| compound | symmetry | system | functional | minimum optical phonon frequency ω_min at the Γ point (imaginary modes negative) [cm^-1] |
|---|---|---|---|---|
| ScAuAg | I4mm | +1% uniaxial strain parallel to [110] | DFT-PBEsol | 109.0 |